Formula; Symmetry; Functional; Remark; Energy of mixing from CdAs2 and HgAs2 in the I4122 structure [meV/atom]
Cd3HgAs8; C222; r2SCAN+D4; doubtful: it includes the strain energy of another functional's geometry; 3.197
CdHg3As8; C222; DFT-HSE06; doubtful: it includes the strain energy of another functional's geometry; 2.679